First-principles data

RPBE on r²SCAN geometries run on Mo (molybdenum) (Im-3m, #229), Y diffusing by the vacancy mechanism, Mo-site substitutional–vacancy pair, vacancy also on the Mo site (remark: not checked against measurements) finished: migration barrier (in all three dimensions) = 1.54 eV, top of the highest hop in which the guest moves (above the lowest guest-vacancy pair) = 0.30 eV, solute-vacancy binding energy (positive if they attract) = 0.60 eV
GGA-PBEsol run on cubic boron monoarsenide, S diffusing interstitially, path: the lowest for long-range travel, charge 0 (remark: an unconfirmed saddle; not checked against measurements) finished: migration barrier = 0.99 eV, migration volume (positive if pressure raises the barrier) = 2.7 Å³, slope of the migration barrier with tensile biaxial strain in the (001) plane (minimum over orientations) = -49 meV/%, slope of the migration barrier with tensile biaxial strain in the (001) plane (maximum over orientations) = -7 meV/%, slope of the migration barrier with tensile strain under uniaxial stress along [110] (minimum over orientations) = -149 meV/%, slope of the migration barrier with tensile strain under uniaxial stress along [110] (maximum over orientations) = 142 meV/%
RPBE run on diffusion of the interstitial N along the coincidence interface of Al3Sc(111) with Si-terminated 3C-SiC(111), 4:13 coincidence cell, rotation angle 13.9°, SiC strained by 4.1% and 4.1% (remark: the same calculation in r2SCAN missed its lab check; an idealized interface) finished: migration barrier (along [10-1]) = 2.13 eV, migration barrier (along [-12-1]) = 2.13 eV, migration barrier in the easiest direction minus the bulk's = 1.23 eV, migration barrier in the easiest direction minus the bulk's, plus the segregation energy = -0.38 eV
GGA-PBEsol run on theta-aluminium oxide, Pt diffusing interstitially, path: the lowest for long-range travel along one line, charge +2 (remark: not checked against measurements) finished: migration barrier = 0.96 eV
PBEsol on r²SCAN geometries run on Ti2AlN (P6_3/mmc, #194), Ge diffusing interstitially (remark: not checked against measurements) finished: migration barrier (within the (001) plane) = 0.17 eV, upper bound on the migration barrier (in all three dimensions) = 7.01 eV, solution energy at the highest saddle (against bulk Ge) = 1.88 eV
r²SCAN run on diffusion of the pair of substitutional Cl and a vacancy on Al sites along the coincidence interface of Al3Sc(111) with Ti-terminated TiN(111), 1:4 coincidence cell, rotation angle 0°, TiN strained by -3.4% and -3.4% (remark: this method missed its lab check; an idealized interface) finished: migration barrier (along [10-1]) = 1.67 eV, migration barrier (along [-12-1]) = 1.67 eV, migration barrier in the easiest direction minus the bulk's = 0.07 eV, migration barrier in the easiest direction minus the bulk's, plus the segregation energy = 0.06 eV
r²SCAN run on Ni3Si (trinickel silicide) (Pm-3m, #221), vanadium diffusing by the vacancy mechanism, Ni-site substitutional–vacancy pair, vacancy also on the Ni site (remark: not checked against measurements; an upper bound; activation energies built on it missed their lab check) finished: migration barrier (in all three dimensions) = 1.04 eV, top of the highest hop in which the guest moves (above the lowest guest-vacancy pair) = 0.68 eV
RPBE on r²SCAN geometries run on TaC (tantalum monocarbide) (Fm-3m, #225), Fe diffusing by the vacancy mechanism, Ta-site substitutional–vacancy pair, vacancy also on the Ta site (remark: not checked against measurements; activation energies built on it missed their lab check) finished: migration barrier (in all three dimensions) = 4.11 eV, top of the highest hop in which the guest moves (above the lowest guest-vacancy pair) = 1.46 eV
RPBE on r²SCAN geometries run on IrAl (Pm-3m, #221), Nb diffusing by the vacancy mechanism, Ir-site substitutional–vacancy pair, vacancy also on the Ir site (remark: not checked against measurements; an upper bound; activation energies built on it missed their lab check) finished: migration barrier (in all three dimensions) = 4.40 eV, top of the highest hop in which the guest moves (above the lowest guest-vacancy pair) = 3.02 eV
GGA-PBEsol run on diffusion of the pair of substitutional Mn and a vacancy on Si sites along the (114)[1-10] symmetric tilt grain boundary in C11b MoSi2 (remark: not checked against measurements; a path might leave an antisite behind) finished: migration barrier (along [22-1]) = 5.47 eV, migration barrier in the easiest direction minus the bulk's = 1.45 eV, migration barrier in the easiest direction minus the bulk's, plus the segregation energy = -2.84 eV
optB86b-vdW on r²SCAN geometries run on TaB2 (P6/mmm), K migration by the vacancy mechanism, on Ta's site, paired with a vacancy of Ta (remark: not checked against measurements; activation energies built on it missed their lab check) finished: migration barrier (within the (001) plane) = 6.34 eV, upper bound on the migration barrier (in all three dimensions) = 8.85 eV, top of the highest hop in which the guest moves (above the lowest guest-vacancy pair) = 3.61 eV
PBEsol on r²SCAN geometries run on Ta2C (ditantalum carbide) (P-3m1, #164), Ru diffusing interstitially (remark: not checked against measurements) finished: migration barrier (within the (001) plane) = 3.08 eV, upper bound on the migration barrier (in all three dimensions) = 3.66 eV
r²SCAN run on NiSi2 (Fm-3m), W migration by the vacancy mechanism, on Ni's site, paired with a vacancy of Ni (remark: not checked against measurements; activation energies built on it missed their lab check) finished: migration barrier (in all three dimensions) = 3.70 eV, top of the highest hop in which the guest moves (above the lowest guest-vacancy pair) = 3.70 eV
r²SCAN run on hafnon (hafnium orthosilicate), vacancy-mediated S diffusion on the O sublattice, path: the lowest for long-range travel, charge +2 (remark: not checked against measurements) finished: migration barrier = 2.45 eV, migration volume (positive if pressure raises the barrier) = 4.1 Å³, slope of the migration barrier with tensile biaxial strain in the (001) plane = -5 meV/%, slope of the migration barrier with tensile strain under uniaxial stress along [100] (minimum over orientations) = -156 meV/%, slope of the migration barrier with tensile strain under uniaxial stress along [100] (maximum over orientations) = 151 meV/%
RPBE on r²SCAN geometries run on RhSi (rhodium monosilicide) (Pnma, #62), Cu diffusing interstitially, short axis b, intermediate axis a, long axis c (remark: not checked against measurements) finished: migration barrier (along [010]) = 0.89 eV, migration barrier (within the (100) plane) = 1.41 eV, migration barrier (in all three dimensions) = 1.64 eV, solution energy at the highest saddle (against bulk Cu) = 2.84 eV
GGA-PBEsol run on zinc-blende AlAs (F-43m), Ga migration by the interstitial mechanism, path: the lowest for long-range travel, charge +1 (remark: not checked against measurements) finished: migration barrier = 1.41 eV, migration volume (positive if pressure raises the barrier) = 7.2 Å³, slope of the migration barrier with tensile biaxial strain in the (001) plane (minimum over orientations) = -39 meV/%, slope of the migration barrier with tensile biaxial strain in the (001) plane (maximum over orientations) = -19 meV/%, slope of the migration barrier with tensile strain under uniaxial stress along [110] (minimum over orientations) = -74 meV/%, slope of the migration barrier with tensile strain under uniaxial stress along [110] (maximum over orientations) = 36 meV/%